Calculated properties

compound	space group	case	theory	result
Cd₂Sr₂BaO₅	C2/m	-	PBEsol+D3	me* 0.29 m_e
CrB-type yttrium monosilicide	-	uniaxial [010] strain of -4.5%	optPBE-vdW	density of states N(E) averaged over approximately EF ± 0.2 eV 0.528 states/eV per atom; Fermi velocity averaged over the Fermi surface 4.342 10⁵ m/s; total energy per atom referenced to zero strain 29.42 meV/atom; σ (uniaxial, tension positive) -9.807 GPa